When hexagonal Gd₂O₃ (0001) (11.7 Å thick) is calculated with r²SCAN, the ionization energy is 6.14 eV. We ran PBEsol on HgCdMg₃SeTe₄ (space group P1) and found that its energy of formation is -0.65 eV/atom. We ran r²SCAN on the In_Ti defect in Mo₂TiSi₂C₅ (space group R3m) (substitution level 1/4) and found that its substitution energy is 3.16 eV. We ran HSE06 on SnAu (space group Pnma) (remark: doubtful: it includes the strain energy of another functional's geometry) and found that its energy of formation is -0.10 eV/atom. As measured, SnAu (hexagonal, P63/mmc) has a formation enthalpy of -30.5 kJ/mol (298 K). When SrCuBiSe3 (space group P21/m) is calculated with r²SCAN, the energy of formation is -0.99 eV/atom. When Cu₂Y₂Ge (space group C2/m) is calculated with r²SCAN, the volume is 19.6 Å³/atom. We ran PBEsol on In substituting for Ga (site 2 of 5) in Ba2CuGa7 (space group Cmm2) (1 in 21) and found that its substitution energy is 0.27 eV. We ran PBEsol on a (100) thin film of TaTiSi (thickness ≈ 11 Å, indices referred to the ordered cell, Nb substituted for the outermost Ti) and found that its density of states within about 0.2 eV of the Fermi level is 0.796 states/eV per atom.